First-principles data

With harmonic transition-state theory on optB88-vdW//rev-vdW-DF2, we obtain for the reaction CH3C(CH2)CH3* → CH3C(CH2)CH2* + H* on Ru(10-11) (remark: the same calculation in rev-vdW-DF2 missed its lab check on barriers) a log10 of the forward rate constant in s⁻¹ (200 °C) of 11.0, a log10 of the forward rate constant in s⁻¹ (300 °C) of 11.3, a log10 of the forward rate constant in s⁻¹ (400 °C) of 11.6, a log10 of the backward rate constant in s⁻¹ (300 °C, per site at unit coverages) of 6.2 and a log10 of the reaction probability per collision from the gas (300 °C) of 0.0. With harmonic transition-state theory on rev-vdW-DF2, we obtain for the reaction MoH(Cp)* → MoH* + (Cp)* on Mo(321) (remark: this method missed its lab check on barriers; only an estimate, as no saddle converged) a log10 of the forward rate constant in s⁻¹ (200 °C) of -1.5, a log10 of the forward rate constant in s⁻¹ (300 °C) of 1.1, a log10 of the forward rate constant in s⁻¹ (400 °C) of 2.8 and a log10 of the backward rate constant in s⁻¹ (300 °C, per site at unit coverages) of -0.2.